Simulation summary

Calculations on hexagonal Gd₃Ir₂In₃Bi (P6̄) with r²SCAN yield a net magnetization of 2.41 μB/atom.
Calculations on Sr2TaO3N (P42/m) with r2SCANh yield a net magnetization of 0.00 μB/atom.
Calculations on orthorhombic BaI₈ (Cmme) with GGA-PBE yield a net magnetization of 0.00 μB/atom.
With r²SCAN, we obtain for Tl2AgPdF6 (Fm-3m) a net magnetization of 0.10 μB/atom.